Fe3Pt2Pd3 [P-4m2, tetragonal]; revTPSS; magnetization M 1.38 μ_B/atom